{"compound": "adlayer of chd on Rh(100)", "system": "1.16 nm² cell, chd: 1,3-cyclohexadiene", "method": "optB88-vdW//rev-vdW-DF2", "remark": "not checked against measurements; lies above a mixture of thinner and denser layers in rev-vdW-DF2", "coverage-averaged adsorption energy at 2.6/nm², per adsorbate, negative when stable [eV]": -2.04}
{"compound": "an adlayer of cod on Al/Cu-terminated θ-CuAl2(101)", "system": "1.88 nm² cell, cod: 1,5-cyclooctadiene", "method": "r²SCAN+rVV10//rev-vdW-DF2", "remark": "not checked against measurements; the surface itself rearranges; a forced packing, past saturation", "coverage-averaged adsorption energy at 3.7/nm², per adsorbate, negative when stable [eV]": -0.49}